{"formula": "rhombohedral Ti3WCo8", "sg": "R3m, #160", "xc": "DFT (PBEsol)", "ρ_calc [g/cm^3]": 9.486, "mean nearest-neighbour distance [Å]": 2.430, "a [Å]": 4.625, "unit-cell edge length c [Å]": 22.65, "W-site bond length averaged over the 16 nearest neighbours [Å]": 2.736}
{"formula": "B1 hafnium monocarbide", "case": "under biaxial strain of -3% in the (001) plane", "xc": "DFT (PBE)", "ρ_calc [g/cm^3]": 13.19, "mean nearest-neighbour distance [Å]": 2.256, "shortest center-to-vertex distance in the C coordination polyhedron [Å]": 2.256, "longest C–neighbour distance in the first coordination sphere [Å]": 2.356, "strain along the (001) plane normal [%]": 1.277, "observed": "unstrained HfC (cubic, Fm-3m): density = 12.7 g/cm³"}